Computed values

formula  system  theory  remark  initial-state In 1s binding-energy shift (relative to its element's mean in the defect-free film) [eV]  initial-state In 1s binding-energy shift (relative to the same atom without the defect) [eV]
amorphous indium zinc oxide with an atomic In:Zn ratio of 2:1  In atom (bonded to 4 O; 2.74 Å from the defect) at interstitial H (charge -1; as H on metal; nearest metals In at 1.8 Å, In at 2.1 Å, In at 2.7 Å, Zn at 3.1 Å and Zn at 3.4 Å)  DFT (r2SCAN)  not checked against measurements; a learned potential made the glass; usually not the lowest form at this charge; without the cell's charged background, about 0.2 eV higher per unit of positive charge; with the core hole its sign may differ  0.33  0.08
amorphous In-Ga-Zn-O (In:Ga:Zn = 10:1:1)  In atom (bonded to 5 O; 2.75 Å from the defect) at an O vacancy holding two H (charge +2; as one H on metal and a hydroxyl; the missing O was bonded to 3 In; nearest metals In at 1.8 Å, In at 2.3 Å, In at 2.3 Å, In at 3.2 Å and In at 3.6 Å)  DFT (r2SCAN)  not checked against measurements; a learned potential made the glass; without the cell's charged background, about 0.2 eV higher per unit of positive charge; with the core hole its sign may differ  0.21  0.21
amorphous In-Zn oxide (In:Zn = 1:1)  In atom (bonded to 5 O; 2.61 Å from the defect) at an O vacancy (charge +2; the missing O was bonded to 4 In; nearest metals In at 2.1 Å, In at 2.3 Å, In at 2.6 Å, In at 2.7 Å and Zn at 3.0 Å)  DFT (r2SCAN)  not checked against measurements; a learned potential made the glass; includes a lasting rearrangement of the glass; without the cell's charged background, about 0.2 eV higher per unit of positive charge; with the core hole its sign may differ  0.15  -0.19
amorphous indium zinc oxide with an atomic In:Zn ratio of 1:5  In atom (bonded to 7 O; to 6 O without the defect; 2.63 Å from the defect) at interstitial H (charge -1; as a hydroxyl; nearest metals Zn at 2.4 Å, Zn at 2.5 Å, Zn at 2.5 Å, Zn at 2.5 Å and Zn at 2.6 Å)  DFT (r2SCAN)  not checked against measurements; a learned potential made the glass; it may ionize in a larger cell; metals trap two of the electrons, and in HSE06 such forms are almost never as stable as charge +1; without the cell's charged background, about 0.2 eV higher per unit of positive charge; with the core hole its sign may differ  -0.16  0.25